Simulation summary

Formula & Symmetry & Functional & Computed band gap [eV] \\
\hline
Sr$_{8}$Bi$_{3}$SbTe$_{2}$ & C2, #5 & HSE06 hybrid DFT & 1.68 \\